| Crystal | Symmetry | Functional | C33 [GPa] | C44 [GPa] | Poisson's ratio from the Hill-averaged bulk and shear moduli | Speed of sound (longitudinal, polycrystalline) [km s⁻¹] | Transverse acoustic velocity v_T in polycrystalline form [km s⁻¹] | Θ_D (elastic) [K] |
|---|---|---|---|---|---|---|---|---|
| TaNi3 | P63/mmc | DFT-r2SCAN | 420.2 | 73.83 | 0.313 | 5.564 | 2.901 | 422.4 |